1. ZrVN [Pmn2_1, #31]: DFT (r2SCAN) (remark: doubtful: it includes the strain energy of another functional's geometry) formation enthalpy -1.11 eV/atom
2. Pb3P2As4Cl4 [P3m1, #156]: r²SCAN+rVV10 (remark: doubtful: it includes the strain energy of another functional's geometry) formation enthalpy -0.20 eV/atom
3. Ti2Pd3 [Cmcm, #63]: PET-OMAD-S (machine-learned potential) formation enthalpy -0.63 eV/atom
4. Pb2RuSnO6 [C2/m, #12]: DFT (r2SCAN) (remark: doubtful: it includes the strain energy of another functional's geometry) formation enthalpy -1.39 eV/atom
5. Sc2O3 [R-3c]: DFT (PBE) (remark: doubtful: it includes the strain energy of another functional's geometry) formation enthalpy -3.50 eV/atom [measured: Sc2O3 (cubic, Ia-3): formation enthalpy -1909 kJ/mol]
6. B1 cadmium(II) sulfide: SevenNet-0 (machine-learned potential) (remark: doubtful: it includes the strain energy of another functional's geometry) formation enthalpy -0.50 eV/atom [measured: CdS (P63mc): formation enthalpy -34.6 kcal/mol (291 K)]
7. In3AlO6 [R3]: SevenNet-l3i5+D3(BJ) (machine-learned potential) formation enthalpy -1.97 eV/atom
8. CsInSe [Cmcm, #63]: DFT (PBEsol) formation enthalpy -0.44 eV/atom
9. SrSc2TiO6 [R3, #146]: DFT (LDA) formation enthalpy -3.67 eV/atom
10. BiSbTe [P3m1]: PET-OMAD-S (machine-learned potential) (remark: doubtful: it includes the strain energy of another functional's geometry) formation enthalpy -0.09 eV/atom
11. ordered Cd0.25Zn0.75S [P3m1, #156]: PET-MAD-S 1.6+D3(BJ) (machine-learned potential) formation enthalpy -0.98 eV/atom
12. ordered In0.5Al0.5N [Pna2_1, #33]: DFT (LDA) formation enthalpy -1.14 eV/atom
13. Zr2Pd3AlCl2 [I-4m2, #119]: PBE+D3(BJ) formation enthalpy -0.89 eV/atom
14. Sc3PO7 [R3m, #160]: DFT (PBEsol) formation enthalpy -3.24 eV/atom
15. CdIn [Cmmm, #65]: DFT (PBE) formation enthalpy 0.03 eV/atom
16. Ta3Se8 [R-3]: PW91 (remark: doubtful: it includes the strain energy of another functional's geometry) formation enthalpy -0.40 eV/atom